| Crystal | Symmetry | System | Functional | Result |
|---|---|---|---|---|
| Ta8C7 (100) surface | #225 | slab: large | the study of adsorption in BEEF-vdW (on RPBE's structures) | spread of the adsorption energy of O over BEEF-vdW's ensemble 0.38 eV |
| IrCu2Zn (111) surface | #123 | - | the study of adsorption in BEEF-vdW (on RPBE's structures) | spread of the adsorption energy of O over BEEF-vdW's ensemble 0.19 eV; spread of the adsorption energy of CO over BEEF-vdW's ensemble 0.19 eV; spread of the adsorption energy of O less that of CO over BEEF-vdW's ensemble 0.30 eV |
| Ag4ZnGa3O8 (10-11) surface | #166 | slab: large | the study of adsorption in BEEF-vdW (on RPBE's structures) | spread of the adsorption energy of O over BEEF-vdW's ensemble 0.11 eV; spread of the adsorption energy of OOH over BEEF-vdW's ensemble 0.26 eV; spread of the adsorption energy of O less that of OOH over BEEF-vdW's ensemble 0.18 eV |
| FeIr3 (0001) surface | #194 | slab: large | the study of adsorption in BEEF-vdW (on RPBE's structures) | spread of the adsorption energy of O over BEEF-vdW's ensemble 0.14 eV |
| Pt2AlGe (110) surface | #26 | slab: large | the study of adsorption in BEEF-vdW (on RPBE's structures) | spread of the adsorption energy of O over BEEF-vdW's ensemble 0.54 eV; spread of the adsorption energy of CO over BEEF-vdW's ensemble 0.14 eV; spread of the adsorption energy of O less that of CO over BEEF-vdW's ensemble 0.62 eV |
| 1T-vanadium diselenide (0001) surface | - | slab: large | the study of adsorption in BEEF-vdW (on RPBE's structures) | spread of the adsorption energy of O over BEEF-vdW's ensemble 0.46 eV; spread of the adsorption energy of OOH over BEEF-vdW's ensemble 0.29 eV; spread of the adsorption energy of O less that of OOH over BEEF-vdW's ensemble 0.46 eV |
| Pt8Ag14F (001) surface | #10 | - | the study of adsorption in BEEF-vdW (on RPBE's structures) | spread of the adsorption energy of O over BEEF-vdW's ensemble 0.41 eV; spread of the adsorption energy of OOH over BEEF-vdW's ensemble 0.35 eV; spread of the adsorption energy of O less that of OOH over BEEF-vdW's ensemble 0.29 eV |